First-principles data

Crystal & Space group & Case & Method & D(E) averaged from about 0.4 eV below to about 0.4 eV above EF [states/eV per atom] \\
\hline
HgCu2GeSe2Te2 & C2, no. 5 & arsenic-on-tellurium substitution, 1/8 substitution & r²SCAN & 0.290 \\
PtCs4O4 & I4/m, no. 87 & - & HSE06 & 0.044 \\
Sr2Au4Ga3Ge & C222 & In substituting for Ga (4-fold site), 1 in 9 & r²SCAN & 0.391 \\
AlMoGe & Fmm2, no. 42 & - & HSE06 & 0.452 \\